Simulation summary

1. pentatitanium trisilicide (Ti5Si3) (P6_3/mcm), vanadium interstitial: r²SCAN local magnetic moment on V 0 μ_B, relaxation volume 13.2 Å3, nearest V–Ti separation 2.44 Å, nearest V–Si separation 3.15 Å